hybrid DFT (HSE06) gives a (110) slab of Mn2Sn3O8 (C2/m) (10.5-Å-thick slab) an average nearest-neighbor distance ⟨d_NN⟩ of 2.024 angstrom, a slab thickness between the outermost nuclei of 9.658 angstrom and a shortest nearest-neighbor distance of 1.897 angstrom.
DFT (r2SCAN) gives a (11-20) slab of Ta4SnC2As (P-6m2) (8.1-Å-thick slab) an average nearest-neighbor distance ⟨d_NN⟩ of 2.292 angstrom, a slab thickness between the outermost nuclei of 7.361 angstrom and a shortest nearest-neighbor distance of 2.083 angstrom.
DFT (r2SCAN) predicts that a (100) slab of CsO2Cl (Cmcm) (6.5-Å-thick slab) has an average nearest-neighbor distance ⟨d_NN⟩ of 1.932 angstrom, a slab thickness between the outermost nuclei of 5.479 angstrom and a shortest nearest-neighbor distance of 1.557 angstrom.
DFT-PBEsol predicts that a (010) slab of Hf2RuPdBi2 (I-42d) (4.5-Å-thick slab) has an average nearest-neighbor distance ⟨d_NN⟩ of 2.597 angstrom, a slab thickness between the outermost nuclei of 3.095 angstrom and a shortest nearest-neighbor distance of 2.397 angstrom.
hybrid DFT (HSE06) predicts that a (001) slab of GeO2 (C2/m) (10.5-Å-thick slab) has an average nearest-neighbor distance ⟨d_NN⟩ of 1.852 angstrom, a slab thickness between the outermost nuclei of 10.84 angstrom and a shortest nearest-neighbor distance of 1.798 angstrom.
r²SCAN+D3(BJ) gives a 2D slab of OsO2Cl2 (I4/mmm) (3-layer) an average nearest-neighbor distance ⟨d_NN⟩ of 2.035 angstrom, a height difference Δz between the highest and lowest atoms of 18.76 angstrom and a mean interlayer distance of 7.068 angstrom.
DFT (r2SCAN) gives a (100) slab of Nb2NiGe2 (C2/m) (4.3-Å-thick slab) an average nearest-neighbor distance ⟨d_NN⟩ of 2.497 angstrom, a slab thickness between the outermost nuclei of 3.751 angstrom and a shortest nearest-neighbor distance of 2.293 angstrom.
DFT (r2SCAN) predicts that a (100) slab of LaPtInGa2 (P4/nmm) (8.8-Å-thick slab) has an average nearest-neighbor distance ⟨d_NN⟩ of 2.695 angstrom, a slab thickness between the outermost nuclei of 7.483 angstrom and a shortest nearest-neighbor distance of 2.478 angstrom.
DFT (r2SCAN) predicts that a (110) slab of TiRuRhZn (F-43m) (10.6-Å-thick slab) has an average nearest-neighbor distance ⟨d_NN⟩ of 2.538 angstrom, a slab thickness between the outermost nuclei of 8.824 angstrom and a shortest nearest-neighbor distance of 2.476 angstrom.
DFT-PBEsol predicts that a (010) film of Au6Ag5Sn (about 9 Å thick ({11-20} on the underlying hexagonal axes), with Li for the outermost Ag) has an average nearest-neighbor distance ⟨d_NN⟩ of 2.776 angstrom, a height difference Δz between the highest and lowest atoms of 7.499 angstrom and a shortest interatomic distance between a substituted site and the remainder of the film of 2.812 angstrom.
DFT (r2SCAN) predicts that a (110) slab of WPt2Ni2 (C2/m) (9.5-Å-thick slab) has an average nearest-neighbor distance ⟨d_NN⟩ of 2.513 angstrom, a slab thickness between the outermost nuclei of 8.432 angstrom and a shortest nearest-neighbor distance of 2.457 angstrom.
DFT (r2SCAN) gives a (001) slab of Pd8InGa2 (Immm) (6.1-Å-thick slab) an average nearest-neighbor distance ⟨d_NN⟩ of 2.586 angstrom, a slab thickness between the outermost nuclei of 4.108 angstrom and a shortest nearest-neighbor distance of 2.505 angstrom.
DFT-PBEsol gives a (010) slab of TiMn2Pt3 (Cmmm) (17.7-Å-thick slab) (remark: not the ground state) an average nearest-neighbor distance ⟨d_NN⟩ of 2.651 angstrom, a slab thickness between the outermost nuclei of 16.16 angstrom and a shortest nearest-neighbor distance of 2.611 angstrom.
DFT (r2SCAN) gives a (010) slab of CuZn3Ga (Cmcm) (11.5-Å-thick slab) an average nearest-neighbor distance ⟨d_NN⟩ of 2.507 angstrom, a slab thickness between the outermost nuclei of 9.767 angstrom and a shortest nearest-neighbor distance of 2.441 angstrom.
DFT-PBEsol predicts that a (010) slab of NbCoAs (Pnma) (7.4-Å-thick slab) has an average nearest-neighbor distance ⟨d_NN⟩ of 2.382 angstrom, a slab thickness between the outermost nuclei of 6.043 angstrom and a shortest nearest-neighbor distance of 2.272 angstrom.
DFT (r2SCAN) gives a (10-10) slab of Zr6CuTe2 (P-62m) (19.7-Å-thick slab) an average nearest-neighbor distance ⟨d_NN⟩ of 2.825 angstrom, a slab thickness between the outermost nuclei of 17.97 angstrom and a shortest nearest-neighbor distance of 2.631 angstrom.
DFT (r2SCAN) predicts that a (010) slab of VHf3NbC5 (Imm2) (4.5-Å-thick slab) has an average nearest-neighbor distance ⟨d_NN⟩ of 2.138 angstrom, a slab thickness between the outermost nuclei of 2.739 angstrom and a shortest nearest-neighbor distance of 1.978 angstrom.
DFT (r2SCAN) gives the (100) surface of BaAg2Al2 (I4/mmm) (8.9 Å film) an average nearest-neighbor distance ⟨d_NN⟩ of 2.767 angstrom, a slab thickness between the outermost nuclei of 6.682 angstrom and a shortest nearest-neighbor distance of 2.539 angstrom.
hybrid DFT (HSE06) gives a (010) slab of Ca5MgS6 (C2/m) (11.8-Å-thick slab) an average nearest-neighbor distance ⟨d_NN⟩ of 2.694 angstrom, a slab thickness between the outermost nuclei of 9.882 angstrom and a shortest nearest-neighbor distance of 2.552 angstrom.
hybrid DFT (HSE06) predicts that the (001) surface of Cs2S (Pnma) (15.4 Å film) has an average nearest-neighbor distance ⟨d_NN⟩ of 3.399 angstrom, a slab thickness between the outermost nuclei of 14.17 angstrom and a shortest nearest-neighbor distance of 3.341 angstrom.
DFT (r2SCAN) predicts that a (100) slab of SrLa2Sn2 (P4/mbm) (4.5-Å-thick slab) has an average nearest-neighbor distance ⟨d_NN⟩ of 3.160 angstrom, a slab thickness between the outermost nuclei of 3.267 angstrom and a shortest nearest-neighbor distance of 2.948 angstrom.
DFT (r2SCAN) predicts that a (010) slab of Cr5Fe3 (Cmmm) (3.9-Å-thick slab) has an average nearest-neighbor distance ⟨d_NN⟩ of 2.310 angstrom, a slab thickness between the outermost nuclei of 2.012 angstrom and a shortest nearest-neighbor distance of 2.155 angstrom.
DFT (r2SCAN) predicts that a (110) slab of CoPt8 (I4/mmm) (11.7-Å-thick slab) has an average nearest-neighbor distance ⟨d_NN⟩ of 2.682 angstrom, a slab thickness between the outermost nuclei of 9.601 angstrom and a shortest nearest-neighbor distance of 2.639 angstrom.
DFT (r2SCAN) gives the (11-20) surface of CaMgAu2 (R-3m) (9.3 Å film) an average nearest-neighbor distance ⟨d_NN⟩ of 2.821 angstrom, a slab thickness between the outermost nuclei of 6.925 angstrom and a shortest nearest-neighbor distance of 2.724 angstrom.